compound & space group & case & method & result \\
\hline
Ta5W4Pd & P4/mmm, #123 & - & r²SCAN+SOC & density of states within about 0.4 eV of the Fermi level 0.722 states/eV per atom \\
Ca3Pd9B2Ge & P-3, #147 & La_Ca defect (12-fold site), 1 in every 9 substituted & r²SCAN+SOC & density of states within about 0.4 eV of the Fermi level 0.322 states/eV per atom \\
PtPd3Te5Se3 & P1 & - & OFR2 & density of states within about 0.4 eV of the Fermi level 0.439 states/eV per atom \\
Ti2AlC MAX phase & - & F_C defect, 1 in every 8 substituted & DFT (PBEsol) & density of states within about 0.4 eV of the Fermi level 0.448 states/eV per atom \\
TiPdGe & P-62m, #189 & Nb_Pd defect, x_Nb = 16.7% & r2SCAN meta-GGA & density of states within about 0.4 eV of the Fermi level 0.577 states/eV per atom \\
CoNiCu2 & P-6m2, #187 & Zn_Co defect, x_Zn = 25% & AM05 & density of states within about 0.4 eV of the Fermi level 0.987 states/eV per atom; spin polarisation near the Fermi level -34.08 %; net spin moment of the cell 5.213 μB; largest spin moment on one atom 1.643 μB \\
Ru5Rh7 & P2/m, #10 & - & r²SCAN+rVV10 & density of states within about 0.4 eV of the Fermi level 1.000 states/eV per atom \\
RuRhCo & I4mm, #107 & V_Rh⁰ defect, 27-site supercell & r²SCAN+rVV10 & density of states within about 0.4 eV of the Fermi level 1.171 states/eV per atom; spin polarisation near the Fermi level -7.23 %; largest spin moment on one atom 2.055 μB \\